Calculated properties

- a-InGaZnO<sub>4</sub>, O atom (bonded to 1 In, 1 Ga and 2 Zn; to 1 In, 1 Ga and 1 Zn without the defect; 3.70 Å from the defect) at an O vacancy holding one H (charge +1; as H on metal; the missing O was bonded to 1 In, 1 Ga and 1 Zn; nearest metals In at 1.9 Å, Ga at 2.3 Å, Zn at 2.4 Å, In at 2.8 Å and In at 3.4 Å): LAK on r²SCAN geometries (remark: such values missed their lab check; a learned potential made the glass) quadrupole coupling C_Q of ¹⁷O 3.37 MHz
- a-SiO<sub>2</sub> with OH:Si = 1:6 (Si<sub>36</sub>O<sub>75</sub>H<sub>6</sub> cell), reaction Si-OH + H2 → Si-H + H2O of one molecule with one Si-OH bond, single site chosen for low TS energy, bond length: 1.62 Å, attacked Si coordination: 4 O, leaving O coordination: 1 H + 1 Si, bond angle at that O: 118°: r²SCAN+rVV10 (remark: the glass is a bond-switching model) zero-point correction to the energy of the molecule beside the bond before it reacts (relative to the free gas and the empty glass) 0.10 eV, zero-point correction to the transition-state energy (relative to the free gas and the empty glass) 0.12 eV, zero-point correction to the reaction energy (from the free gas and the empty glass, with the by-product removed to the gas) 0.16 eV